Task: estimate the r2SCAN+U result for K3Cu2CrCl9 in C2/m.
Answer: K 3p orbital occupancy per atom 6.0, occupied K 3p band centre relative to E<sub>F</sub> -12.35 eV, Cu 3d orbital occupancy per atom 9.6, occupied Cu 3d band centre relative to E<sub>F</sub> -2.49 eV, Cr 3d orbital occupancy per atom 4.4 and occupied Cr 3d band centre relative to E<sub>F</sub> -2.58 eV

Q: What does r2SCAN give for tin(IV) sulfate (Sn(SO<sub>4</sub>)<sub>2</sub>) in P2<sub>1</sub>/c, No. 14?
A: The Sn 5s orbital occupancy per atom is 0.6, the Sn 5s-band center vs. VBM (occupied states) is -8.96 eV, the Sn 5p orbital occupancy per atom is 1.0, the Sn 5p-band center vs. VBM (occupied states) is -6.72 eV, the S 3p orbital occupancy per atom is 1.3 and the S 3p-band center vs. VBM (occupied states) is -6.09 eV.

Task: estimate the r2SCAN result for Sr<sub>2</sub>Mg<sub>2</sub>In<sub>3</sub> in Cmcm, No. 63.
Answer: mean Bader atomic volume of strontium 22.4 Å³, mean Bader atomic volume of magnesium 10.9 Å³ and mean Bader atomic volume of indium 48.0 Å³

Q: What does r2SCAN give for Zr<sub>2</sub>Co<sub>2</sub>Ga in Immm, No. 71?
A: The d ln μ/d ln V of the magnetic moment μ is 3.64 and the inverse volume compressibility is 142 GPa.

Task: estimate the HSE06 result for K<sub>2</sub>PbVCl<sub>6</sub> in P-1, No. 2.
Answer: size of the largest magnetic moment inside any vanadium atomic sphere 2.50 μ_B

Q: What does r2SCAN give for V<sub>6</sub>RhSn in Pm-3, No. 200?
A: The lightness in the CIE L*a*b* color space is 84, the CIELAB a* (+ red, − green) is 1, the yellowness (b*) is 3 and the chroma C* is 3.

Task: estimate the r2SCAN+rVV10 result for C10H5FO3 in P-1.
Answer: m*<sub>DOS</sub> (electrons) 5.0 m₀, conduction band effective density of states N<sub>c</sub> at 300 K 2.8e+20 cm^-3, splitting between the lowest and second-lowest conduction bands 0.04 eV, m<sub>h</sub> 11 m₀, DOS effective mass m*<sub>DOS</sub> (holes) 8.5 m₀ and valence band effective density of states N<sub>v</sub> at 300 K 6.2e+20 cm^-3

Task: estimate the r2SCAN result for Cu<sub>3</sub>Cr<sub>4</sub>Te<sub>8</sub> in Imm2, No. 44.
Answer: plasma frequency 2.16 eV, Fermi velocity v<sub>F</sub> (rms) 4.49 ×10⁵ m/s, product of electrical resistivity ρ and carrier mean free path λ 48.0 ×10⁻¹⁶ Ω m², smallest principal plasma frequency 2.10 eV, highest plasma frequency ω<sub>p</sub> in any direction 2.27 eV and resistivity scaling figure of merit ρλ for the best axis 44.1 ×10⁻¹⁶ Ω m²